When the band of the Si-C stretch of CH2 bonded to C and Si (mixed with the skeletal bend at Si bonded to C, two Cl and O; one mode per cell) at the reacting site after the step O-H* + Si(nPr)Cl3 → O-Si(nPr)Cl2* + HCl on a-SiO2 (4.1 OH/nm²) (cell area 1.5 nm²) is calculated with PBEsol (remark: one small patch, and a learned potential made the glass; the product may have lower forms), the mean bond distance of the stretching bonds is 1.844 Å.
When the band of the antisymmetric Si-H stretch of SiH2 bonded to C and Si (one mode per cell) at the reacting site before the step SiH2CH3* → SiH* + CH4(g) (at two bonded surface atoms (Si-SiH2CH3 and Si-H)) on otherwise H-covered Si(110) (1.3 nm² cell) is calculated with PBEsol, the mean bond distance of the stretching bonds is 1.501 Å.